{"compound": "otherwise H-passivated (110) surface of Si", "system": "band of the Si-H stretch of SiH bonded to Si (one mode per cell) at the reacting site after the step SiH2CH3* → SiH* + CH4(g) (at two bonded surface atoms (Si-SiH2CH3 and Si-H)), supercell cross-section 1.3 nm²", "method": "PBEsol", "remark": "not checked against measurements; the product may have lower forms; rough, from few k-points", "in-plane infrared intensity Ix + Iy per cell [km/mol]": 250}
{"compound": "α-cristobalite SiO2(101) with a single-silanol density of 4.9 nm⁻²", "system": "band of the O-H stretch of weakly hydrogen-bonded OH bonded to Si (one mode per cell) at the reacting site after the step Mo(CO)6 → Mo(CO)5* + CO, supercell cross-section 1.6 nm²", "method": "r²SCAN+rVV10", "remark": "not checked against measurements; the product may have lower forms", "out-of-plane IR intensity per cell [km/mol]": 36}
{"compound": "β-Si3N4(0001) with surface densities of 6.0 nm⁻² for NH2 and 6.0 nm⁻² for NH", "system": "band of the N-H stretch of hydrogen-bonded NH2 bonded to two Si (2 modes per cell) at the reacting site after the step N-MoF5* + N2H4 → N-MoF4(NHNH2)* + HF (earlier: MoF6 binds at N-H and loses F as HF; one surface proton had also moved), supercell cross-section 1.5 nm²", "method": "PBEsol", "remark": "not checked against measurements; the product may have lower forms; rough, from few k-points", "in-plane infrared intensity Ix + Iy per cell [km/mol]": 2000}
{"compound": "α-Al2O3(0001) (hydroxylated, bridging OH: 15.3 nm⁻²)", "system": "band of the skeletal bend at Al bonded to six O (mixed with the Hf-O stretch of O bonded to two Al and Hf; Al-O stretch of O bonded to two Al and Hf; one mode per cell) at the reacting site after the step O-H* + HfCl4 → O-HfCl3* + HCl, supercell cross-section 1.4 nm²", "method": "PBEsol", "remark": "not checked against measurements; the product may have lower forms", "out-of-plane IR intensity per cell [km/mol]": 100}
{"compound": "hydroxylated (-111)-oriented monoclinic HfO2 surface with 2.3 × 10¹⁴ terminal and 2.3 × 10¹⁴ bridging OH per cm²", "system": "band of the bend of OH bonded to two Hf (mixed with the skeletal bend at OH bonded to two Hf; symmetric Hf-O stretch of OH bonded to two Hf; the 5th highest in wavenumber of 5 such; 2 modes per cell) at the reacting site after the step O-H* + HfCl4 → O-HfCl3* + HCl, supercell cross-section 1.3 nm²", "method": "rev-vdW-DF2", "remark": "not checked against measurements; the product may have lower forms; less sure, as it couples to atoms that were held", "out-of-plane IR intensity per cell [km/mol]": 20}